First-principles data

Ag2Se (Cmcm), on the lattice of Ag2S by GW (G₀W₀@r2SCAN) => calculated E$_{g}$ (direct) 1.448 eV [expt.: unstrained Ag2Se (P212121): band gap = 0.08 eV (293 K)]
Ag$_{2}$GeTe$_{3}$ (Imm2), same cell size and shape as Ag$_{2}$SiTe$_{3}$ by PBEsol => density of states N(E) averaged over approximately E$_{F}$ ± 0.2 eV 0.198 states/eV per atom
AgCuHgSnS$_{4}$ (I-4), (100) in-plane biaxial strain of +1.5%, no out-of-plane cell relaxation by r2SCAN => lowest optical-branch frequency at the BZ center (negative for an imaginary mode) 34.94 1/cm
TlLiCd3O4 (Cm), on the lattice of CsLiCd3O4 by TASK => calculated band-gap energy 2.31 eV
Ti$_{2}$TaAl$_{3}$ (Cmmm) by r2SCAN => lowest optical-branch frequency at the BZ center (negative for an imaginary mode) 193.3 1/cm
TiVAl2 (I4/mmm) by PBEsol => cell volume per atom 14.8 Å³ per atom
Ta4ZnAlN2 (P-6m2) by PBEsol => heat of formation -0.66 eV per atom
Ba2CaPbS4 (P2/m) by PBEsol (remark: doubtful) => conduction-band effective mass 0.47 m₀
Ge2N2O (Cmc21), -2% uniaxial strain along [010] by LDA => strain energy per atom 2.504 meV/atom, longitudinal stress in uniaxial tension (+) or compression (−) -2.712 GPa
Au$_{2}$AgAl (Immm) by BEEF-vdW (remark: doubtful: it relaxed to a cell whose proportions differ from the given one's by over 8%) => heat of formation -0.15 eV per atom
Ta2WCu (Fm-3m) by SevenNet-0 (machine-learned potential) (remark: without LO-TO splitting) => highest phonon wavenumber at q = 0 (without LO–TO splitting) 136 1/cm
MgRuSn$_{2}$O$_{6}$ (C2/m) by MVS => total magnetic moment per atom 0.06 μB/atom
Ti$_{2}$PdNiZn$_{2}$In$_{2}$ (P-4m2), same cell size and shape as Zr$_{2}$PdNiZn$_{2}$In$_{2}$ by HSE06 => lowest optical-branch frequency at the BZ center (negative for an imaginary mode) -28.36 1/cm
Ti$_{3}$N$_{2}$ (R3m) by PET-MAD-S 1.6 (machine-learned potential) (remark: doubtful: the cell is unstable against strain in DFT) => isotropic shear modulus μ (Hill approximation) 95.70 GPa, E$_{VRH}$ 246.0 GPa, C$_{11}$ 389.1 GPa, C$_{12}$ 91.06 GPa, C$_{13}$ 91.14 GPa, C$_{33}$ 393.7 GPa
Zn$_{3}$Te$_{2}$Cl$_{2}$ (I2$_{1}$3) by r2SCAN => heat of formation -0.76 eV per atom
SnIrF$_{6}$ (R-3), same cell size and shape as PbIrF$_{6}$ by r2SCAN => density of states N(E) averaged over approximately E$_{F}$ ± 0.2 eV 0.658 states/eV per atom, spin polarization around the Fermi energy -75.68 %, maximum site-projected spin moment 0.465 μB